DFT results

r²SCAN+rVV10 with HSE06 band edges predicts that a Te vacancy (V_Te) in tetragonal YAgTe2 (space group P-421m, tetragonal) (growth conditions giving the lowest defect formation energy) has an E_form at the VBM (q = +2) of 1.80 eV, an E_form at the VBM (q = +1) of 2.80 eV and an E_form at the VBM (q = 0) of 2.90 eV.
r2SCAN meta-GGA gives a (20-1)-oriented monoclinic Sc5GeSe5 surface (space group C2/m, monoclinic) (outermost layer Sc3GeSe2, subsurface Sc2Se3 and, on the other side, outermost layer Sc2Se3, subsurface Sc3GeSe2) a mean surface energy γ of 0.61 J m⁻² and a mean direction-averaged surface stress (tensile positive) of 1.3 N/m.
r²SCAN+rVV10 gives cubic In4AsP3 (space group P-43m, cubic) a volume of 26.1 Å3/atom.
r2SCAN meta-GGA gives a self-localized hole in MgSiO3 perovskite a self-trapping energy of 0.83 eV, a level position above the VBM of 2.32 eV, a lattice distortion energy of 1.49 eV and a hopping activation energy Ea of 0.13 eV.
r2SCAN meta-GGA predicts that B on Si's site next to B on Si's site in α-quartz SiO2 (space group P3221) (remark: the host may rearrange around B_Si–B_Si(0)) has a pair binding energy for B_Si (q = 0) + B_Si (q = 0) → (B_Si–B_Si) (q = 0) (positive if bound) of 1.63 eV.
r²SCAN with HSE06 band edges predicts that interstitial H in Mg2Si2AsP3 (space group C2) has a (+/-) charge transition level above the VBM of 1.39 eV and a (+/-) charge transition level below the CBM of 0.54 eV.
r²SCAN+rVV10 with HSE06 band edges gives interstitial H (H_i) in tetragonal AgGaSiSe4 (space group I-4, tetragonal) (growth conditions giving the lowest defect formation energy) a defect formation energy at mid-gap of 1.79 eV.
r²SCAN with HSE06 band edges gives a La-for-Ca substitution (La_Ca) in orthorhombic Sr3CaO4 (space group Cmmm, orthorhombic) (growth conditions giving the lowest defect formation energy) a defect formation energy at mid-gap of -1.76 eV.
PBE0 gives Si on Ge's site next to Y on Ge's site in alpha-quartz GeO2 (space group P3121) (remark: Si_Ge–Y_Ge can rearrange into a lower defect; Y_Ge can rearrange into a lower defect) a pair binding energy for Si_Ge (q = 0) + Y_Ge (q = 0) → (Si_Ge–Y_Ge) (q = 0) (positive if bound) of 0.11 eV and a pair binding energy for Si_Ge (q = 0) + Y_Ge (q = -1) → (Si_Ge–Y_Ge) (q = -1) (positive if bound) of 0.06 eV.
r2SCAN meta-GGA gives the (111) surface of HoS (space group Fm-3m) (ending in Ho over S and, on the other side, ending in S over Ho) a mean surface energy γ of 1.28 J m⁻² and a mean direction-averaged surface stress (tensile positive) of 0.2 N/m.
r2SCAN meta-GGA predicts that a (100)-oriented monoclinic Ca2Fe2Ge2C surface (space group C2/m, monoclinic) (outermost layer Ge, subsurface Fe) has a WF of 4.49 eV.
r²SCAN+rVV10 predicts that a (210)-oriented tetragonal BaAl2Te4 surface (space group P4/nbm, tetragonal) (outermost layer BaTe (out of BaAl2Te2), subsurface Te, Al2Te (out of BaAl2Te2) and Te) has a half the trace of the surface stress tensor (tensile positive) of 0.2 N/m.
r2SCAN meta-GGA gives a (110)-oriented orthorhombic Y3GaS6 surface (space group Cmc21, orthorhombic) (outermost layer S, subsurface Y) an outward displacement of the outermost S atoms relative to the slab centre of -0.05 Å.
HSE06 hybrid DFT predicts that monoclinic ScPaTe4 (space group C2/m, monoclinic) has a calculated energy band gap of an isolated layer of 1.76 eV.
r²SCAN with HSE06 band edges predicts that a Zr vacancy (V_Zr) in rhombohedral CaY2ZrO6 (space group R3, rhombohedral) has a zero-phonon line for electron capture in charge state -3 of 3.73 eV, a lattice relaxation energy for electron capture by the -3 charge state of 1.15 eV, a mean phonon energy of the q → q − 1 electron-capture transition with q = -3 of 48 meV, a lower limit on the Huang–Rhys factor for electron capture by a center of charge -3 of 23.9, a classical activation energy for non-radiative electron capture by a centre of charge -3 of 1.45 eV and an emission peak energy for radiative electron capture in charge state -3 of 2.58 eV.
HSE06 hybrid DFT gives the C-Zn pair (C_Al–Zn_Al) in alpha-Al2O3 a metastable (4-/5-) charge transition level above the VBM of 7.15 eV and a metastable (4-/5-) charge transition level below the CBM of 0.95 eV.
r²SCAN+rVV10 with HSE06 band edges gives Al on Si's site in Na2SiO2(OH)2·4H2O (space group P-1) (in the growth that favours it most) (remark: further charges may be stable) an E_form at the VBM (q = +1) of 1.80 eV, an E_form at the VBM (q = 0) of 1.78 eV and an E_form at the VBM (q = -1) of 4.19 eV.
r²SCAN with HSE06 band edges gives interstitial O (O_i) in zircon LuVO4 (growth conditions giving the lowest defect formation energy) a defect formation energy at mid-gap of 2.57 eV.
r2SCAN meta-GGA gives Ge at infinite dilution in monoclinic Ni3Sn4 (space group C2/m, monoclinic) (remark: it replaces Sn; with a chemical potential of 0.0 eV for the replaced atom) a solution energy relative to the elemental solute of 0.18 eV.
r2SCAN meta-GGA gives a neutral P vacancy in MnRhP (space group P-62m) (site 1a at 0 0 0, P-rich) an energy of formation of 1.96 eV.
r2SCAN meta-GGA gives a (001)-oriented monoclinic Sn2OF5 surface (space group C2/m, monoclinic) (outermost layer a half layer of Sn, subsurface F) a half the trace of the surface stress tensor (tensile positive) of 0.2 N/m.
r²SCAN+rVV10 gives a (20-1)-oriented monoclinic MnCr2Se6 surface (space group C2/m, monoclinic) (outermost layer 3 Se, subsurface MnCr2) a magnetic moment within the atomic spheres of the uppermost Cr atoms of 2.69 μB and a magnetic moment within the atomic spheres of the uppermost Mn atoms of 3.23 μB.
HSE06 hybrid DFT predicts that a Ni-for-Sc substitution (Ni_Sc) in hexagonal Sc2O2S (space group P63/mmc, hexagonal) has a (-/2-) charge transition level above the VBM of 2.84 eV and a (-/2-) charge transition level below the CBM of 0.34 eV.
HSE06 hybrid DFT gives a (100)-oriented tetragonal CrMoO4F surface (space group P4/nmm, tetragonal) (outermost layer O, subsurface CrMoO2F, from the bulk band edges) an ionization potential of 8.51 eV.